Simulation summary

[hybrid DFT (HSE06)] Cs2Zn2STe2 (C2/m), (010) surface, 11.0 Å film: surface formation energy = 0.21 J m-2
[rVV10] WMo2VTe8 (P-6m2, No. 187): computed E_gap (HOMO-LUMO) = 0.000 eV
[PET-OMAD-S (machine-learned potential)] TiCuSb (I4/mmm): VRH shear modulus G = 53.83 GPa, modulus of elasticity (Hill average) = 139.7 GPa, elastic tensor component C11 = 187.6 GPa, elastic tensor component C12 = 78.10 GPa, elastic tensor component C13 = 76.48 GPa, elastic tensor component C33 = 196.4 GPa
[DFT (r2SCAN)] CsClF6(11-20) surface (R-3, No. 148), 11.8 Å thick film: E_vac − E_CBM = 4.59 eV
[hybrid DFT (HSE06)] Tb2BiO2(100) surface (I4/mmm, No. 139), 5.8 Å thick film: magnetization M = 2.47 μ_B/atom
[hybrid DFT (HSE06)] Ag5Cu4 (I4/mmm, No. 139): DOS within ~0.2 eV of EF = 0.249 states/eV per atom
[DFT (r2SCAN)] ScAgZn4 (P6_3mc, No. 186): theoretical density = 7.276 g/cm3, mean NN distance = 2.649 angstrom, cell parameter a = 5.070 angstrom, length of lattice vector c = 8.496 angstrom, average bond length from Sc to its 16 closest atoms = 3.029 angstrom, average bond length from Ag to its 16 closest atoms = 3.033 angstrom
[DFT (r2SCAN)] YAgCu(110) surface (I4mm, No. 107), 7.5 Å thick film: mean NN distance = 2.793 angstrom, film thickness t from the outermost nuclear positions = 5.306 angstrom, shortest interatomic distance d_min = 2.743 angstrom
[DFT (r2SCAN)] Pt2Ni(001) surface (I4_1/amd, No. 141), 22.8 Å thick film: largest atomic spin magnetic moment = 1.049 μB
[DFT-PBEsol] PtPdNi2 (R-3m, No. 166): speed of sound (longitudinal, polycrystalline) = 5.151 km s⁻¹, aggregate shear-wave velocity VS = 2.667 km s⁻¹, Debye characteristic temperature from elastic data = 379.2 K
[HSE06+D3(BJ)] In2SeS (P6_3mc, No. 186), neutral S self-interstitial (S_i), 48-atom cell, μi = μi(pure element) (remark: doubtful: it includes the strain energy of another functional's geometry): defect formation enthalpy ΔHf = 1.38 eV
[DFT-PBEsol] SmZn2Al2 (I4/mmm), (100) surface, 4.1 Å film (remark: not the ground state): DOS within ~0.2 eV of EF = 2.619 states/eV per atom, spin polarisation near the Fermi level = 67.11 %, largest atomic spin magnetic moment = 5.697 μB
[rVV10] Hf3Ta2S5Se5 (P3m1, No. 156), neutral Hf vacancy (V_Hf) (next to 3 S and 3 Se), 45-atom supercell: DOS within ~0.4 eV of EF = 0.379 states/eV per atom
[hybrid DFT (HSE06)] MnFeSi2 (P4/mmm, No. 123), neutral Fe antisite on the Mn site (Fe_Mn), 32-atom cell, μi = μi(pure element) (remark: doubtful: it includes the strain energy of another functional's geometry): defect formation enthalpy ΔHf = -1.37 eV
[DFT-PBEsol] La2Y2Zn3Ga (R3m, No. 160): speed of sound (longitudinal, polycrystalline) = 3.932 km s⁻¹, aggregate shear-wave velocity VS = 2.133 km s⁻¹, Debye characteristic temperature from elastic data = 246.8 K
[DFT-PBEsol] FeIr2Ni (I-4m2), (100) surface, 5.5 Å film: mean NN distance = 2.522 angstrom, film thickness t from the outermost nuclear positions = 3.652 angstrom, shortest interatomic distance d_min = 2.500 angstrom